| Formula | Space group | Theory | Remark | Result | expt. |
|---|---|---|---|---|---|
| Pb5Hg2Br10 | Amm2 | HSE | - | computed direct band gap 2.66 eV | - |
| CsCd3ScS5 | R3m, no. 160 | HSE | - | computed direct band gap 2.67 eV | - |
| Ge2RuI6 | C2/m | r²SCAN | - | computed direct band gap 0.61 eV | - |
| FeCr2Se4 | C2/m | r²SCAN | - | computed direct band gap 0.71 eV | - |
| BeTe | P6_3mc, no. 186 | HSE | - | computed direct band gap 3.69 eV | BeTe (F-43m): smallest direct gap 4.2 eV |
| KSn2Cl5 | I4/mcm, no. 140 | HSE06+D3 | - | computed direct band gap 3.80 eV; density ρ 3.57 g/cm³; formation energy ΔEcp relative to the most competing phases -12 meV atom⁻¹ | - |
| Lu3O3ICl2 | C2/m, no. 12 | HSE | - | computed direct band gap 5.47 eV | - |
| BaPr2NiO5 | Immm, no. 71 | r²SCAN | 4f levels left out | computed direct band gap 2.08 eV | - |